Relaxed structures from a DFT study of interstitial O at the Sb core of the 90° Shockley partial in GaSb (F-43m)

They can include metastable forms and reference structures, such as a clean host or a free molecule. Learned potentials proposed many of the starting structures, and made any amorphous part.

The defect in the dipole's cell (Ga288OSb288, charge -2), relaxed in r2SCAN:
577
Lattice="21.2393 -21.3152 0.0118 23.7565 21.3152 -0.032 0 0 17.3492" pbc="T T T"
Sb 22.112 -18.222 0.012
Ga 24.585 -17.317 0.009
Sb 24.483 -14.66 0.003
Sb 11.873 -11.136 0.011
Sb 19.438 -11.104 0.002
Ga 21.948 -10.218 -0.001
Sb 21.985 -7.559 0.002
Ga 24.492 -6.663 -0.002
Ga 31.923 -6.703 0.002
Ga 9.308 -6.63 0.01
Sb 31.991 -4.063 0.009
Sb 39.233 -4.116 0.018
Sb 9.22 -3.964 0.014
Sb 24.61 -4.006 0.002
Ga 4.159 -3.109 0.014
Ga 19.658 -3.125 -0.003
Ga 27.118 -3.1 -0.006
Sb 41.447 -0.566 -0.014
Sb 20.006 -0.477 -0.002
Sb 27.395 -0.448 -0.004
Ga 1.256 0.438 0.04
Sb 22.838 3.09 -0.005
Sb 30.377 3.09 -0.005
Sb 15.51 3.227 -0.005
Ga 32.981 3.919 0.004
Ga 17.99 4.043 -0.004
Ga 25.36 3.998 -0.003
Sb 33.052 6.606 0.005
Sb 18.063 6.674 -0.004
Sb 25.492 6.656 -0.008
Ga 28.012 7.546 -0.005
Ga 35.599 7.47 -0.024
Ga 20.548 7.552 -0.01
Sb 20.577 10.197 -0.007
Sb 28.058 10.209 -0.01
Ga 15.614 11.039 0.011
Ga 23.064 11.093 -0.015
Ga 30.576 11.095 -0.001
Sb 15.593 13.667 0.044
Sb 23.032 13.745 -0.016
Sb 30.557 13.764 -0.014
Ga 18.061 14.57 -0.006
Ga 25.521 14.645 -0.018
Sb 25.425 17.301 -0.021
Ga 20.45 18.106 -0.006
Ga 34.476 -3.223 0.071
Sb 3.795 -0.453 0.101
Ga 38.947 0.2 0.116
Ga 8.606 0.426 0.073
Sb 34.898 -0.624 0.171
Ga 14.948 0.667 0.34
Sb 38.522 2.817 0.38
Ga 12.659 0.658 1.338
Sb 13.233 -3.874 1.998
Sb 11.869 3.149 2.018
Sb 28.187 -14.623 2.148
Sb 30.628 -11.095 2.136
Ga 33.129 -10.28 2.15
Ga 13.176 -6.565 2.087
Ga 15.861 -3.059 2.139
Sb 37.51 -0.652 2.106
Sb 31.076 -0.489 2.099
Ga 7.027 4.053 2.117
Ga 14.278 4.144 2.127
Sb 36.88 6.527 2.146
Ga 9.413 7.594 2.09
Ga 24.144 18.18 2.15
Sb 18.379 -18.22 2.172
Ga 20.867 -17.313 2.185
Sb 20.738 -14.658 2.168
Ga 15.645 -13.824 2.174
Ga 23.232 -13.767 2.167
Sb 15.647 -11.131 2.163
Sb 23.198 -11.111 2.165
Ga 10.621 -10.182 2.18
Ga 18.17 -10.226 2.175
Ga 25.688 -10.208 2.166
Sb 33.121 -7.658 2.152
Sb 18.212 -7.552 2.182
Sb 25.719 -7.557 2.165
Sb 10.638 -7.481 2.171
Ga 35.588 -6.777 2.228
Ga 20.74 -6.672 2.175
Ga 28.215 -6.671 2.155
Sb 5.467 -3.971 2.191
Sb 20.866 -4.01 2.184
Sb 28.314 -4.019 2.155
Ga 38.03 -3.22 2.194
Ga 23.393 -3.107 2.172
Ga 30.809 -3.141 2.165
Ga 7.973 -3.025 2.227
Sb 23.671 -0.453 2.186
Sb 16.41 -0.442 2.242
Ga 18.904 0.43 2.202
Ga 42.555 0.441 2.153
Ga 26.195 0.464 2.162
Sb 34.284 2.958 2.179
Sb 4.592 3.096 2.167
Sb 19.139 3.085 2.167
Sb 26.595 3.105 2.168
Ga 21.633 3.986 2.168
Ga 29.158 3.984 2.176
Sb 21.758 6.642 2.161
Sb 29.271 6.653 2.166
Sb 14.345 6.754 2.16
Ga 16.843 7.55 2.165
Ga 24.256 7.55 2.161
Ga 31.822 7.507 2.19
Sb 16.857 10.179 2.174
Sb 24.305 10.208 2.159
Sb 31.859 10.2 2.167
Ga 19.335 11.071 2.164
Ga 26.807 11.111 2.158
Sb 19.303 13.711 2.166
Sb 26.793 13.773 2.155
Ga 21.779 14.606 2.163
Ga 29.299 14.68 2.158
Sb 21.689 17.25 2.167
Sb 23.816 20.839 2.166
Sb 35.577 -4.153 2.274
Ga 33.626 0.329 2.31
Ga 5.099 0.455 2.251
Ga 36.924 3.815 2.294
Sb 7.688 -0.36 2.413
Sb 12.668 -0.388 3.868
Ga 12.084 -2.984 4.221
Ga 38.794 0.408 4.198
Ga 10.667 4.109 4.218
Sb 10.652 6.738 4.244
Sb 16.971 -14.67 4.337
Sb 24.476 -14.661 4.338
Ga 19.477 -13.774 4.339
Ga 26.954 -13.768 4.331
Sb 11.879 -11.127 4.342
Sb 19.447 -11.112 4.337
Sb 26.908 -11.122 4.33
Ga 14.391 -10.179 4.321
Ga 21.955 -10.224 4.336
Ga 29.391 -10.247 4.313
Sb 21.995 -7.565 4.336
Sb 29.39 -7.616 4.323
Sb 14.412 -7.482 4.297
Ga 31.89 -6.834 4.319
Ga 24.499 -6.662 4.333
Ga 16.959 -6.623 4.35
Ga 9.393 -6.508 4.348
Sb 31.9 -4.22 4.311
Sb 24.622 -4.007 4.332
Ga 4.13 -3.118 4.349
Ga 27.129 -3.108 4.324
Sb 27.402 -0.456 4.317
Sb 41.341 -0.478 4.294
Ga 29.91 0.424 4.259
Ga 1.268 0.451 4.342
Sb 15.423 3.093 4.272
Sb 22.846 3.094 4.34
Sb 30.431 3.053 4.334
Sb 8.201 3.226 4.322
Ga 17.911 3.968 4.326
Ga 25.369 4.004 4.333
Ga 40.843 3.983 4.316
Sb 18.031 6.619 4.328
Sb 25.502 6.667 4.329
Ga 20.519 7.517 4.327
Ga 35.624 7.483 4.316
Ga 13.126 7.603 4.328
Ga 28.024 7.568 4.326
Sb 13.12 10.224 4.331
Sb 20.563 10.167 4.326
Sb 28.083 10.238 4.324
Ga 15.621 11.043 4.342
Ga 23.048 11.076 4.329
Ga 30.607 11.146 4.323
Sb 23.025 13.728 4.33
Sb 30.623 13.833 4.319
Ga 18.069 14.584 4.341
Ga 25.508 14.636 4.321
Sb 25.407 17.29 4.321
Ga 20.433 18.18 4.317
Sb 22.127 -18.213 4.354
Ga 24.6 -17.31 4.35
Sb 39.239 -4.093 4.361
Sb 17.049 -3.95 4.362
Sb 9.421 -3.796 4.354
Ga 19.623 -3.101 4.352
Sb 3.776 -0.459 4.355
Sb 19.967 -0.453 4.437
Ga 15.152 0.42 4.39
Ga 22.507 0.444 4.39
Sb 38.342 3.049 4.41
Ga 33.076 3.848 4.374
Sb 33.089 6.56 4.363
Sb 15.606 13.668 4.359
Ga 34.327 -3.292 4.456
Ga 8.797 0.661 4.687
Sb 33.862 -0.69 4.88
Ga 11.077 0.65 5.691
Sb 31.25 -0.647 6.264
Sb 37.755 -0.506 6.419
Sb 11.814 3.142 6.367
Ga 9.425 7.579 6.435
Sb 18.369 -18.22 6.525
Ga 20.859 -17.318 6.524
Sb 20.74 -14.66 6.515
Sb 28.185 -14.612 6.517
Ga 15.696 -13.766 6.503
Ga 23.234 -13.772 6.512
Sb 15.673 -11.091 6.487
Sb 23.194 -11.114 6.509
Sb 30.634 -11.099 6.48
Ga 10.621 -10.18 6.507
Ga 18.194 -10.211 6.504
Ga 25.685 -10.216 6.498
Ga 33.121 -10.24 6.512
Sb 25.712 -7.566 6.503
Sb 33.119 -7.616 6.517
Sb 10.636 -7.482 6.513
Sb 18.235 -7.547 6.5
Ga 35.614 -6.801 6.542
Ga 20.761 -6.668 6.505
Ga 28.208 -6.695 6.496
Ga 13.172 -6.567 6.486
Sb 28.289 -4.05 6.498
Sb 5.44 -4.001 6.506
Sb 20.891 -4.011 6.503
Sb 13.221 -3.874 6.477
Ga 30.786 -3.243 6.467
Ga 37.985 -3.173 6.498
Ga 7.934 -3.052 6.503
Ga 23.421 -3.108 6.506
Sb 23.767 -0.461 6.524
Ga 42.553 0.446 6.467
Ga 26.287 0.463 6.512
Sb 4.592 3.111 6.512
Sb 19.104 3.077 6.503
Sb 26.613 3.111 6.496
Ga 14.297 4.005 6.458
Ga 21.61 3.977 6.495
Ga 29.17 3.99 6.474
Ga 7.038 4.067 6.519
Sb 21.745 6.636 6.497
Sb 36.943 6.635 6.491
Sb 14.323 6.655 6.479
Sb 29.276 6.659 6.49
Ga 16.814 7.515 6.493
Ga 24.246 7.541 6.492
Ga 31.819 7.527 6.498
Sb 16.846 10.152 6.502
Sb 24.299 10.198 6.494
Sb 31.857 10.214 6.49
Ga 19.33 11.045 6.495
Ga 26.8 11.1 6.488
Sb 19.312 13.686 6.493
Sb 26.78 13.759 6.488
Ga 21.775 14.629 6.493
Ga 29.283 14.659 6.479
Sb 21.681 17.284 6.489
Ga 24.148 18.196 6.491
Sb 23.85 20.86 6.493
Sb 35.584 -4.176 6.581
Ga 15.813 -3.018 6.554
Sb 7.346 -0.436 6.611
Ga 18.66 0.437 6.592
Ga 4.867 0.45 6.563
Sb 34.514 3.023 6.567
Ga 37.031 3.962 6.557
Sb 16.06 -0.357 6.742
Ga 35.288 0.44 6.795
Sb 11.077 -0.417 8.198
Ga 11.719 -3.011 8.547
Ga 29.416 -10.198 8.649
Sb 14.449 -7.528 8.633
Sb 39.231 -4.113 8.641
Sb 27.596 -0.458 8.616
Ga 30.209 0.437 8.595
Ga 38.899 0.395 8.606
Sb 30.464 3.092 8.62
Ga 25.349 4 8.647
Ga 10.682 4.09 8.556
Sb 10.643 6.717 8.604
Ga 13.126 7.567 8.644
Ga 18.069 14.565 8.649
Sb 22.119 -18.215 8.698
Ga 24.592 -17.313 8.691
Sb 16.965 -14.659 8.681
Sb 24.486 -14.655 8.682
Ga 19.474 -13.766 8.685
Ga 26.952 -13.717 8.675
Sb 11.878 -11.105 8.682
Sb 19.444 -11.101 8.681
Sb 26.924 -11.075 8.671
Ga 14.404 -10.208 8.66
Ga 21.955 -10.214 8.679
Sb 21.996 -7.553 8.68
Sb 29.442 -7.554 8.666
Ga 16.987 -6.658 8.671
Ga 24.506 -6.657 8.677
Ga 31.936 -6.687 8.685
Ga 9.308 -6.625 8.681
Sb 9.221 -3.96 8.688
Sb 17.112 -3.996 8.667
Sb 24.637 -3.997 8.679
Sb 31.992 -4.039 8.682
Ga 4.16 -3.106 8.693
Ga 19.664 -3.119 8.675
Ga 27.156 -3.095 8.674
Sb 20.016 -0.473 8.676
Sb 41.401 -0.479 8.65
Ga 1.26 0.445 8.734
Ga 22.535 0.441 8.666
Sb 38.335 3.032 8.691
Sb 8.267 3.107 8.657
Sb 22.832 3.091 8.66
Sb 15.506 3.228 8.67
Ga 33.073 3.898 8.675
Ga 17.983 4.048 8.67
Ga 40.829 3.991 8.671
Sb 33.089 6.598 8.655
Sb 18.059 6.678 8.667
Sb 25.489 6.657 8.658
Ga 28.008 7.549 8.651
Ga 35.621 7.513 8.652
Ga 20.544 7.554 8.666
Sb 13.121 10.195 8.656
Sb 20.576 10.197 8.669
Sb 28.058 10.212 8.655
Ga 15.619 11.024 8.671
Ga 23.061 11.1 8.661
Ga 30.573 11.106 8.652
Sb 15.605 13.65 8.691
Sb 23.032 13.753 8.662
Sb 30.556 13.772 8.652
Ga 25.521 14.651 8.66
Sb 25.424 17.307 8.66
Ga 20.422 18.172 8.655
Ga 34.507 -3.273 8.806
Sb 3.797 -0.45 8.785
Ga 8.607 0.428 8.751
Ga 14.941 0.668 9.017
Sb 35.032 -0.685 9.211
Ga 12.655 0.659 10.015
Sb 13.233 -3.87 10.673
Sb 37.615 -0.682 10.651
Sb 11.869 3.149 10.695
Sb 28.189 -14.619 10.826
Ga 15.64 -13.816 10.846
Ga 23.236 -13.762 10.848
Sb 15.648 -11.124 10.84
Sb 23.204 -11.105 10.844
Sb 30.628 -11.088 10.817
Ga 33.122 -10.26 10.836
Ga 10.617 -10.167 10.85
Ga 25.695 -10.198 10.845
Sb 33.116 -7.633 10.849
Sb 10.637 -7.47 10.844
Sb 25.736 -7.546 10.844
Ga 28.234 -6.654 10.837
Ga 13.177 -6.56 10.763
Sb 28.35 -3.999 10.844
Ga 38.023 -3.294 10.827
Ga 15.862 -3.057 10.814
Ga 23.412 -3.102 10.844
Sb 23.748 -0.454 10.833
Ga 26.312 0.446 10.789
Ga 42.513 0.442 10.85
Sb 4.6 3.097 10.845
Sb 19.138 3.09 10.839
Sb 26.589 3.101 10.801
Ga 36.902 3.836 10.816
Ga 21.634 3.99 10.837
Ga 29.136 3.977 10.779
Ga 7.032 4.057 10.795
Ga 14.279 4.144 10.803
Sb 21.757 6.644 10.834
Sb 36.871 6.552 10.816
Sb 29.273 6.65 10.806
Sb 14.346 6.754 10.836
Ga 24.256 7.549 10.829
Ga 31.812 7.538 10.813
Ga 9.414 7.599 10.769
Ga 16.844 7.55 10.839
Sb 16.858 10.178 10.844
Sb 24.306 10.207 10.829
Sb 31.853 10.223 10.814
Ga 19.333 11.077 10.836
Ga 26.809 11.109 10.827
Sb 19.299 13.719 10.836
Sb 26.793 13.771 10.829
Ga 21.77 14.626 10.83
Ga 29.3 14.678 10.831
Sb 21.666 17.277 10.826
Ga 24.13 18.186 10.824
Sb 23.786 20.844 10.844
Sb 18.369 -18.22 10.865
Ga 20.858 -17.311 10.865
Sb 20.742 -14.656 10.852
Ga 18.171 -10.222 10.851
Sb 18.217 -7.548 10.858
Ga 35.617 -6.861 10.894
Ga 20.747 -6.668 10.85
Sb 5.467 -3.973 10.866
Sb 20.879 -4.005 10.857
Ga 30.856 -3.122 10.869
Ga 7.973 -3.026 10.903
Sb 31.213 -0.476 10.868
Sb 16.409 -0.441 10.913
Ga 18.9 0.435 10.871
Ga 5.102 0.455 10.933
Sb 34.244 3.033 10.907
Sb 35.603 -4.257 10.968
Sb 7.691 -0.362 11.091
Ga 33.711 0.421 11.204
Sb 12.669 -0.388 12.544
Ga 12.084 -2.985 12.897
Sb 38.255 3.014 12.949
Sb 15.428 3.092 12.946
Ga 10.668 4.108 12.894
Sb 10.653 6.736 12.919
Sb 22.133 -18.213 13.023
Ga 24.605 -17.304 13.024
Sb 16.942 -14.694 13.01
Sb 24.485 -14.652 13.015
Ga 19.455 -13.788 13.017
Ga 26.963 -13.75 13.008
Sb 11.869 -11.117 13.012
Sb 19.438 -11.123 13.013
Sb 26.927 -11.099 13.007
Ga 14.383 -10.179 12.996
Ga 21.949 -10.228 13.012
Ga 29.41 -10.205 12.993
Sb 21.996 -7.567 13.011
Sb 29.433 -7.563 13.007
Sb 14.411 -7.482 12.972
Ga 24.502 -6.658 13.009
Ga 31.926 -6.712 13.019
Ga 16.957 -6.624 13.023
Ga 9.393 -6.51 13.026
Sb 31.997 -4.074 13.036
Sb 39.23 -4.088 13.034
Sb 24.634 -4.003 13.008
Sb 17.05 -3.95 13.034
Sb 9.421 -3.799 13.031
Ga 4.124 -3.123 13.022
Ga 19.625 -3.1 13.019
Ga 27.146 -3.099 13.009
Sb 3.767 -0.464 13.027
Sb 41.237 -0.486 12.965
Sb 27.445 -0.449 12.997
Ga 38.61 0.348 13.019
Ga 1.255 0.446 13.015
Ga 22.529 0.44 13.027
Ga 29.961 0.459 12.994
Sb 22.853 3.092 13.001
Sb 30.321 3.104 12.973
Sb 8.203 3.224 12.998
Ga 17.915 3.972 13.002
Ga 25.378 3.997 12.991
Ga 32.867 3.986 12.989
Ga 40.776 3.954 12.981
Sb 18.032 6.625 13.006
Sb 25.506 6.661 12.991
Sb 33.039 6.651 13.002
Ga 20.52 7.522 13.002
Ga 35.599 7.5 12.984
Ga 13.125 7.602 13.003
Ga 28.029 7.556 12.984
Sb 13.121 10.223 13.005
Sb 20.56 10.173 13.001
Sb 28.085 10.229 12.989
Ga 15.628 11.021 13.023
Ga 23.048 11.076 12.997
Ga 30.608 11.142 12.991
Sb 15.616 13.638 13.048
Sb 23.02 13.728 12.994
Sb 30.623 13.83 12.991
Ga 18.063 14.589 13.011
Ga 25.506 14.632 12.994
Sb 25.399 17.287 12.991
Ga 20.421 18.185 12.992
Ga 34.469 -3.207 13.125
Sb 19.982 -0.452 13.092
Ga 15.153 0.42 13.062
Sb 34.977 -0.633 13.282
Ga 8.8 0.659 13.363
Ga 11.079 0.65 14.367
Ga 36.637 3.833 14.934
Sb 11.816 3.14 15.041
Ga 42.503 0.413 15.127
Sb 34.065 2.99 15.111
Ga 14.301 4.002 15.132
Sb 36.848 6.539 15.143
Ga 9.425 7.579 15.108
Sb 18.357 -18.241 15.168
Ga 20.848 -17.326 15.183
Sb 20.733 -14.667 15.185
Sb 28.186 -14.612 15.191
Ga 15.62 -13.827 15.162
Ga 23.23 -13.772 15.184
Sb 15.639 -11.135 15.159
Sb 23.197 -11.112 15.182
Sb 30.634 -11.099 15.153
Ga 10.62 -10.187 15.19
Ga 18.166 -10.239 15.176
Ga 25.689 -10.205 15.172
Ga 33.119 -10.238 15.18
Sb 18.22 -7.568 15.172
Sb 25.724 -7.551 15.178
Sb 33.123 -7.614 15.189
Sb 10.636 -7.487 15.191
Ga 35.62 -6.816 15.224
Ga 20.746 -6.681 15.175
Ga 28.22 -6.658 15.173
Ga 13.171 -6.569 15.162
Sb 5.439 -4.009 15.179
Sb 20.878 -4.02 15.172
Sb 28.327 -4.007 15.183
Sb 13.221 -3.875 15.152
Ga 38.033 -3.162 15.212
Ga 7.932 -3.056 15.178
Ga 23.408 -3.115 15.173
Ga 30.826 -3.125 15.191
Ga 15.814 -3.018 15.226
Sb 23.737 -0.465 15.18
Sb 31.121 -0.483 15.176
Ga 4.867 0.447 15.23
Ga 26.243 0.466 15.162
Sb 4.593 3.109 15.184
Sb 19.115 3.078 15.175
Sb 26.589 3.112 15.174
Ga 21.625 3.974 15.168
Ga 29.133 4.008 15.174
Ga 7.037 4.067 15.192
Sb 21.752 6.634 15.169
Sb 14.326 6.651 15.151
Sb 29.262 6.671 15.168
Ga 16.816 7.515 15.175
Ga 24.256 7.534 15.164
Ga 31.8 7.548 15.183
Sb 16.846 10.153 15.193
Sb 24.301 10.193 15.164
Sb 31.849 10.227 15.172
Ga 19.326 11.054 15.171
Ga 26.805 11.088 15.161
Sb 19.3 13.696 15.173
Sb 26.78 13.749 15.159
Ga 21.771 14.614 15.161
Ga 29.284 14.648 15.156
Sb 21.679 17.263 15.152
Ga 24.139 18.19 15.162
Sb 23.82 20.853 15.157
Sb 35.628 -4.207 15.262
Sb 37.573 -0.558 15.293
Sb 7.346 -0.44 15.282
Ga 33.657 0.332 15.324
Ga 18.671 0.437 15.254
Sb 16.068 -0.358 15.411
O 37.135 2.864 16.373
Sb 11.078 -0.418 16.873
Ga 11.718 -3.013 17.222
Ga 10.681 4.088 17.228
Sb 16.949 -14.651 17.338
Ga 19.465 -13.766 17.349
Ga 26.949 -13.721 17.346
Sb 26.92 -11.08 17.344
Ga 14.393 -10.224 17.334
Ga 29.41 -10.205 17.321
Sb 29.432 -7.563 17.336
Sb 14.443 -7.541 17.307
Ga 16.981 -6.666 17.344
Sb 17.106 -4.002 17.34
Ga 22.519 0.442 17.334
Ga 29.906 0.459 17.298
Sb 8.265 3.105 17.329
Ga 40.869 4.013 17.3
Sb 10.644 6.715 17.275
Ga 13.128 7.561 17.313
Sb 13.124 10.187 17.319
